Calculated properties

Mg(OH)2 (Pmn21) was studied in r2SCAN+D3, where its net magnetization equals 0.00 μB per atom.
YCu5S4 (P2/c) was studied in DFT (PBE), where its net magnetization equals 0.00 μB per atom.
Within r2SCAN+rVV10, K5Cu3Br9 (I4mm) is found to have a net magnetization of 0.00 μB per atom.
Within DFT (r2SCAN), ScCu3P2 (P-3m1) is found to have a net magnetization of 0.00 μB per atom.
Within DFT (r2SCAN), NaVTeO6 (Imma) is found to have a net magnetization of 0.00 μB per atom.
FrFeCoAs2 (P4/nmm) was studied in DFT (PBE), where its net magnetization equals 0.00 μB per atom.
CsHgOF (Cmc2_1) was studied in hybrid DFT (HSE06), where its net magnetization equals 0.00 μB per atom.
Within r2SCAN+rVV10, Cs6O2IBr (P-6m2) is found to have a net magnetization of 0.00 μB per atom.
Within r2SCAN+U, Mn3Al4Cr2O12 (I4_1/amd) is found to have a net magnetization of 0.00 μB per atom.
Within DFT (r2SCAN), Dy2SiTe (I4_1/amd) (remark: 4f moments left out) is found to have a net magnetization of 0.00 μB per atom.
HfTi3O8 (P-4m2) was studied in hybrid DFT (HSE06), where its net magnetization equals 0.00 μB per atom.
Within DFT (PBE), CaLa2SnO6 (P2_1/c) is found to have a net magnetization of 0.00 μB per atom.
Within r2SCAN+rVV10, Rb2HgNiCl6 (P-3m1) is found to have a net magnetization of 0.00 μB per atom.
KBaPO4 (I-4) was studied in DFT (PBE), where its net magnetization equals 0.00 μB per atom.
Tl4TeO5 (P1) was studied in r2SCAN+rVV10, where its net magnetization equals 0.00 μB per atom.
Within DFT (r2SCAN), CoHfN (P4/nmm) is found to have a net magnetization of 0.57 μB per atom.
Within DFT (PBE), CaLaIr7 (R-3m) is found to have a net magnetization of 0.00 μB per atom.
Within hybrid DFT (HSE06), KSmO2 (R-3m) (remark: 4f moments left out) is found to have a net magnetization of 0.00 μB per atom.
Within DFT (r2SCAN), Zr6RuZn2 (P-62c) is found to have a net magnetization of 0.00 μB per atom.
Within DFT (r2SCAN), PaIr2 (Fd-3m) is found to have a net magnetization of 0.00 μB per atom.
Within r2SCAN+rVV10, GeH4 (I4/mmm) is found to have a net magnetization of 0.00 μB per atom.
ZnInGaS4 (P3m1) was studied in r2SCAN+rVV10, where its net magnetization equals 0.00 μB per atom.
Mn4BeB3 (Pm) was studied in DFT (r2SCAN), where its net magnetization equals 1.11 μB per atom.
Within DFT (r2SCAN), Li5PrO4 (I-4) (remark: 4f moments left out) is found to have a net magnetization of 0.00 μB per atom.
Nb2NiIr5 (P4/mmm) was studied in DFT (r2SCAN), where its net magnetization equals 0.00 μB per atom.
rock-salt CaS was studied in DFT (PBE), where its net magnetization equals 0.00 μB per atom.
Within DFT (r2SCAN), ScPtIn (P-62m) is found to have a net magnetization of 0.00 μB per atom.
NaVO(PO4) (Cc) was studied in DFT (r2SCAN), where its net magnetization equals 0.00 μB per atom.
Within r2SCAN+rVV10, PaO2F (R-3m) is found to have a net magnetization of 0.00 μB per atom.
Within DFT (PBE), V7Be (Pm-3) is found to have a net magnetization of 0.00 μB per atom.
Within r2SCAN+rVV10, antifluorite K2Se (Fm-3m) is found to have a net magnetization of 0.00 μB per atom.
Within DFT (r2SCAN), LiMnInS3 (R3m) is found to have a net magnetization of 0.00 μB per atom.